Computed values

Within LAK on r²SCAN geometries, an O atom (neighbours Ga at 1.85 Å (which has 4 O), In at 2.16 Å (5 O), In at 2.24 Å (3 O); 3.08 Å from the defect) at an O vacancy (charge 0; the missing O was bonded to 3 In; nearest metals In at 1.6 Å, In at 2.2 Å, In at 2.6 Å, In at 2.8 Å and Ga at 3.0 Å) in amorphous In-Ga oxide (In:Ga = 3:1) (remark: such values missed their lab check; a learned potential made the glass) is found to have a quadrupole coupling C_Q of ¹⁷O of 3.00 MHz and a field-gradient asymmetry η of 0.40.

Within rev-vdW-DF2, ML GaS atop polar ML CuBiP2S6 (√3×√3/1×1 supercell, twist angle 30°, polar layer strained to match, its polarization pointing away from GaS, which is on its Cu-free side) (remark: not checked against measurements) is found to have an interlayer spacing between the facing atomic planes of 3.120 Å and an electrostatic potential step (vacuum above minus below) of -0.281 V.

zirconium-doped, cation-deficient Al0.75Sc0.25N, hexagonal BN-like polymorph with planarity enforced, 6.25% dopant and 2.08% compensating vacancies on cation sites (+2% biaxial strain relative to the wurtzite phase's (0001) plane, one Al32Sc12Zr3N48 SQS cell) was studied in DFT-r2SCAN (remark: the same calculation in HSE06 missed its lab check), where its theoretical band gap (counting any defect levels) equals 1.9 eV.

Mg on Hf's site next to Nb on Hf's site in monoclinic HfO2 in P21/c (charge -2, spin 1/2, about C1 symmetry, nucleus: Mg with 6 O at 2.05 to 2.28 Å, part of the defect, 3.78 Å from the atom with the most spin) was studied in r²SCAN on HSE06 geometries (remark: the isotropic part lacks core polarization), where its isotropic ²⁵Mg hyperfine coupling a equals -1.03 MHz and its axial ²⁵Mg hyperfine coupling b (A∥ = a + 2b) equals -0.14 MHz.

RuCl4 adsorbed on Ru(0001) precovered with 11.8 H per nm² (1.02 nm² cell) was studied in r²SCAN+rVV10//rev-vdW-DF2 (remark: the same calculation in rev-vdW-DF2 missed its lab check on clean surfaces; it may split as it lands; may be bound too weakly, as this method favours another spin), where its change in adsorption energy from the clean surface (positive if weaker) equals 2.29 eV.

Within rev-vdW-DF2, an adlayer of cod on Al/Cu-terminated θ-CuAl2(101) (1.88 nm² cell, cod: 1,5-cyclooctadiene) (remark: not checked against measurements) is found to have a mean adsorption energy per adsorbate (negative if bound) (0.5 per nm²) of -0.53 eV, a mean adsorption energy per adsorbate (negative if bound) (1.6 per nm²) of -0.70 eV, a mean adsorption energy per adsorbate (negative if bound) (2.1 per nm²) of -0.72 eV and a mean adsorption energy per adsorbate (negative if bound) (3.2 per nm²) of -0.62 eV.

Within ωB97M-V//ωB97X-D3(BJ), the gas-phase protolysis of the aluminum complex Al(N(CH3)2)3 by PH3 to give Al(N(CH3)2)2(PH2) + HN(CH3)2 is found to have a reaction enthalpy at 298 K of 39.5 kJ/mol, a Gibbs energy of reaction at 100 °C and 1 bar of 23.3 kJ/mol, a Gibbs energy of reaction at 200 °C and 1 bar of 18.9 kJ/mol, a Gibbs energy of reaction at 300 °C and 1 bar of 14.4 kJ/mol and a Gibbs energy of reaction at 400 °C and 1 bar of 10.0 kJ/mol.

Randomly placed Mo atoms on Ni sites in NiAl in Pm-3m (6.1 per 100 lattice sites, or 12% of the Ni sites) was studied in r²SCAN on PBEsol geometries, where its rough share of the projected density of states at the Fermi level (on Ni) equals 73 %, its rough share of the projected density of states at the Fermi level (on Al) equals 7 % and its rough share of the projected density of states at the Fermi level (on Mo) equals 20 %.